Computed values

Q: What does ωB97M-V/SMD//B3LYP-D4 with no outer waters give for [Fe(OH)₄]- in aqueous media (tetrahedral, sextet)?
A: The Wiberg bond order from Fe to hydroxide is 0.48.